Computed values

Ca2MnCuSi2 in P-4m2 was studied in DFT-r2SCAN, where its heat of formation equals -0.46 eV atom⁻¹.